First-principles data

## tetragonal AlAs2Cs (space group No. 136)
r2SCAN+rVV10 results
field gradient Vzz at As: 26.61 10²¹ V/m²
asymmetry η of the gradient at As: 0.31
quadrupole resonance frequency of ⁷⁵As: 101.65 MHz
quadrupole coupling of ⁷⁵As: 200.12 MHz

## monoclinic AsCsO2 (space group No. 12)
r2SCAN+rVV10 results
field gradient Vzz at As: -30.52 10²¹ V/m²
asymmetry η of the gradient at As: 0.58
quadrupole resonance frequency of ⁷⁵As: 121.1 MHz
quadrupole coupling of ⁷⁵As: 229.5 MHz

## trigonal As2Cl8O3Te2 (space group No. 147)
r2SCAN+rVV10 results
field gradient Vzz at As: -29.52 10²¹ V/m²
asymmetry η of the gradient at As: 0.00
quadrupole resonance frequency of ⁷⁵As: 111.0 MHz
quadrupole coupling of ⁷⁵As: 222.0 MHz

## KAlAs2 (space group P42/mnm)
r2SCAN+rVV10 results
field gradient Vzz at As: 27.61 10²¹ V/m²
asymmetry η of the gradient at As: 0.19
quadrupole resonance frequency of ⁷⁵As: 104.47 MHz
quadrupole coupling of ⁷⁵As: 207.64 MHz

## K2As2P (space group C2/m), element: As
PBE results
field gradient Vzz at As: -29.74 10²¹ V/m²
asymmetry η of the gradient at As: 0.48
quadrupole coupling of ⁷⁵As: 223.63 MHz
quadrupole resonance frequency of ⁷⁵As: 116.12 MHz